rev-vdW-DF2 predicts that CH₂CNCH₂ adsorbed on NiSi(111) exposing both Ni and Si atoms (remark: the surface itself rearranges) has a minimum adsorbate–surface C–Si distance of 1.96 angstrom, a minimum adsorbate–surface C–Ni distance of 1.95 angstrom, a minimum adsorbate–surface N–Si distance of 1.83 angstrom, a longest intra-adsorbate C-H bond length of 1.10 angstrom, a C-C bond length of the adsorbed species of 1.46 angstrom and a longest intra-adsorbate C-N bond length of 1.47 angstrom.

rev-vdW-DF2 predicts that HCHO adsorbed on CoSi₂(110) exposing both Co and Si atoms has a minimum adsorbate–surface C–Si distance of 1.94 angstrom, a minimum adsorbate–surface O–Si distance of 1.68 angstrom, a C–H bond length in the adsorbate of 1.10 angstrom and a C–O bond length in the adsorbate of 1.43 angstrom.